Compound & Space group & System & Method & Remark & Result \\
\hline
Hf$_2$GeSiO$_8$ & No. 35 & +1.8% shear strain between [001] and [100] & PBE & - & CBM effective mass 0.66 m₀ \\
PdAu$_2$Sn & No. 156 & at 8 GPa & PBEsol & doubtful & Fermi-surface average of v$_F$ 7.409 10⁵ m/s \\
Sb2Te2Se & - & sheet, +1% biaxial strain in its plane & PBE & - & E$_{vac}$ − E$_{VBM}$ 4.97 eV \\
MgScGaO$_4$ & No. 160 & +1.6% biaxial strain in the (0001) plane, other dimensions held & PBEsol & - & nearest-neighbor distance averaged over all atoms 1.991 angstrom; min. Ga–1NN distance 1.931 angstrom; maximum first-shell bond length around gallium 1.970 angstrom \\
Mg$_2$SnGeN$_4$ & No. 7 & -1% biaxial strain in the (001) plane & PBEsol & - & CBM effective mass 0.20 m₀ \\
Cd$_2$ZnTe$_3$ & No. 119 & - & vdW-DF2 & - & volume per atom 37.2 Å³/atom \\
alpha-Zr$_2$N$_2$S & - & +2.4% biaxial strain in the (11-20) plane & PBEsol & - & hole effective mass (harmonic mean over directions) 0.418 m₀; total energy per atom referenced to zero strain 13.14 meV per atom; average in-plane stress (tensile positive) 6.222 GPa \\
Ca3Ga2O5Cl2 & I4/mmm & +1% uniaxial strain along [110] & PBE+D3(BJ) & - & a 3.846 angstrom; lattice constant c 23.03 angstrom; mass per unit volume 4.002 g/cm^3; nearest-neighbor distance averaged over all atoms 2.221 angstrom; min. Ca–1NN distance 2.404 angstrom; maximum first-shell bond length around calcium 2.893 angstrom \\